Simulation summary

ZrTiO4 (Pmma, #51), (100) facet, 7.8 Å thick layer by hybrid DFT (HSE06) → ionisation energy 7.7 eV